Simulation summary

formula; space group; case; method; result
Cu1 O1 Tl1; Pnma, no. 62; -; r2SCAN+U; net moment 0.0 μB/atom
Gd2CdO4; Fd-3m; temperature: 300; Boltzmann equation in PET-OMat, on a structure that the potential relaxed and DFT didn't; "mean width of the phonons, as a share of their frequency, at 300 K by the Boltzmann equation in a learned potential 2.99 %; share of the lattice thermal conductivity that is tunnelling between modes at 300 K by the Boltzmann equation in a learned potential 5.75 %; share of the heat-carrying phonons' scattering that is by four-phonon collisions at 300 K by the Boltzmann equation in a learned potential 7.0 %; free path beyond which half of the heat is carried at 300 K by the Boltzmann equation in a learned potential 41.0 nm"